According to PBEsol+DMFT, MgMnRu4Ga2 intermetallic (No. 71) has a maximum PM-phase persistent d-shell moment of 2.803 μ_B and a maximum instantaneous local moment of a d shell of 3.140 μ_B. According to PBEsol+DMFT, nickel selenide (Ni2Se3) (No. 166) has a maximum PM-phase persistent d-shell moment of 0.072 μ_B, a maximum instantaneous local moment of a d shell of 1.087 μ_B and a mass enhancement factor of 1.204.